Task: estimate the DD-r2SCAN result for the $\mathrm{Sb_{Si}}$-$\mathrm{F_{i}}$ complex in Si-I (net spin 0 μB at charge +2 and 1 μB at charge +1) (remark: one charge is never the lowest (negative U); the pair isn't bound at some charges).
Answer: total mass-weighted distortion ΔQ (+2/+1) 1.77 amu^½ Å and maximum atomic displacement between charge states +2 and +1 0.23 Å

Q: What does r2SCAN give for Fe diffusion via vacancies in tetragonal Al$_3$Ru$_2$ in I4/mmm (on Al's site, paired with a vacancy of Al) (remark: not checked against measurements; an upper bound; activation energies built on it missed their lab check)?
A: The in-plane migration barrier, (001) plane is 0.90 eV, the upper limit on the migration energy for diffusion in all three dimensions is 3.44 eV and the highest saddle-point energy for solute jumps, relative to the most stable solute–vacancy pair is 0.64 eV.

Q: What does r2SCAN+rVV10 give for the reaction Si-OH + HBr → Si-Br + H2O of one molecule with one Si-OH bond in amorphous Si$_{36}$O$_{75}$H$_6$ cell representing SiO$_2$ with one OH per six silicon atoms (at one 1.61 Å bond picked as typical, with the attacked Si bonded to 4 O, and the leaving O to 1 H and 1 Si at an angle of 121° to the bond) (remark: the glass is a bond-switching model; the highest of 2 saddles; includes a lasting rearrangement of the glass; a higher saddle may lie on the way)?
A: The ΔZPE‡ relative to the separated gas molecule and glass host is 0.12 eV.

Q: What does r2SCAN+rVV10//rev-vdW-DF2 give for the reaction Ru(CH2CHCHCH2)(PhEt)* → Ru(CH2CHCHCH2)* + PhEt* on Ru(0001) precovered with 10.1 H per nm² (1.59 nm² cell, PhEt: ethylbenzene) (remark: the same calculation in rev-vdW-DF2 missed its lab check on clean surfaces' barriers; the search may have missed a lower arrangement of the layer; the clean surface was searched harder than the layer)?
A: The ΔE$_{TS}$ relative to the clean surface (gas-phase reference for both) is 0.73 eV.

Q: What does r2SCAN+rVV10//rev-vdW-DF2 give for HCHO on Mo(110) with 1.7 preadsorbed C$_6$H$_6$ per nm² (1.75 nm² cell) (remark: the same calculation in rev-vdW-DF2 missed its lab check on clean surfaces)?
A: The binding energy to the surface (negative if bound) is -2.68 eV.

Task: estimate the r2SCAN on r2SCAN+rVV10 geometries result for a slab model of the antipolar orthorhombic Pbca ZrO$_2$ (001) surface (free-standing, 6 cation layers) (indexed on a 10.1 × 5.3 × 5.1 Å cell, with 2 HF taken up on each face per 53 Å² cell) (remark: not checked against measurements; the bare film is only metastable).
Answer: [E(slab + n HF) − E(bare slab) − n E(HF)]/n -2.757 eV

Q: What does RPBE give for grain-boundary diffusion of S in the fcc Cu Σ5 (001) twist boundary (remark: the same calculation in r2SCAN missed its lab check)?
A: The E$_m$(S_Cu–V_Cu) along [$\bar{1}$30] is 0.45 eV.

Q: What does harmonic transition-state theory on RPBE//rev-vdW-DF2 give for the surface reaction cyclo[CH(CH$_3$)CH$_2$CH$_2$CH$_2$CH$_2$](ads) → cyclo[C(CH$_3$)CH$_2$CH$_2$CH$_2$CH$_2$](ads) + H(ads) on Rh(100)?
A: The log10 of the reverse rate constant in s⁻¹ at 300 °C, per site at unit coverages is 8.2 and the log10 of the reactive sticking coefficient at 300 °C is -14.8.

Q: What does DD-RSH-CAM give for $\mathrm{W_{Mg}}$ in Al$_2$MgO$_4$ spinel in Fd$\bar{3}$m?
A: The photoluminescence linewidth at room temperature for recombination of a valence-band hole with the defect in charge state +1 is 0.89 eV.

Task: estimate the PBEsol on r2SCAN geometries result for one impact of a neutral 25 eV Ar atom on a-SiO$_2$ with 2.1 OSiMe3 nm⁻² and 2.1 OH nm⁻² (incident along the normal, aimed at a point 0.1 Å from the highest Si atom, on a line that passes 1.55 Å from H 1.8 Å above the top and 1.67 Å from H 1.9 Å above the top, slab at 0 K, at the moment of the greatest force on the projectile) (remark: not checked against measurements; one trajectory, not a mean; a learned potential made the glass).
Answer: potential energy with respect to the substrate at rest and the projectile at infinite separation 12.83 eV

Task: estimate the rev-vdW-DF2 result for Si$_2$H$_6$ adsorbed on Si-terminated CoSi$_2$(111) carrying 4.0 preadsorbed C5H5 per nm² (1.49 nm² cell) (remark: the layer has a lower arrangement that the search missed).
Answer: sum of net atomic Bader charges over the adsorbate 0.01 e, work function change upon adsorption, ΔΦ -0.01 eV and harmonic ν$_{max}$ of the adsorbate 2175 cm^-1

Task: estimate the r2SCAN+rVV10//rev-vdW-DF2 result for atomic H adsorbed on Al-terminated θ-CuAl2(001) precovered with 10.9 H per nm² (1.83 nm² cell) (remark: the same calculation in rev-vdW-DF2 missed its lab check on clean surfaces).
Answer: formation energy E$_f$ with respect to gaseous H$_2$ 0.22 eV

Task: estimate the PBEsol result for the band of the C-C stretch of CH bonded to two C and Ru (mixed with the bend of CH bonded to two C and Ru; the higher in wavenumber of 2 such; 2 modes per cell) at the reacting site after the step RuCp2 → Ru(C5H5)* + C5H5* on clean W(110) (1.1 nm² cell) (remark: such values missed their lab check in r2SCAN+rVV10; the product may have lower forms).
Answer: intensity-weighted ⟨ν̃_harm⟩ 1352 cm^-1

Task: estimate the transition-state theory on r2SCAN+rVV10 result for the reaction B-O + HCl → B-Cl + H-O of one molecule with one B-O bond in borosilicate glass (Si$_{30}$B$_8$O$_{72}$ model, Si:B = 15:4) (at one 1.36 Å bond picked as typical, with the attacked B bonded to 3 O, and the leaving O to 1 B and 1 Si at an angle of 143° to the bond) (remark: not checked against measurements; the glass is a bond-switching model; the highest of 2 saddles; no tunnelling or back reaction).
Answer: log10 of the attempt frequency in s⁻¹ at 900 °C, including the zero-point energy factor 12.4

Task: estimate the r2SCAN result for Bi on Al's site in IrAl in Pm-3m (remark: not checked against measurements; the ideal crystal is unstable in this method).
Answer: solution energy of Bi relative to bulk Bi and bulk Al 7.02 eV

Q: What does HSE06 give for $\mathrm{N_{O}}$ in hexagonal La$_2$O$_3$ in P$\bar{3}$m1 (net spin 0 μB at charge +5 and 1 μB at charge +4) (remark: an unsure charge correction; such values missed their lab check)?
A: The emission FWHM at 0 K for electron capture in charge state +5 is 0.53 eV.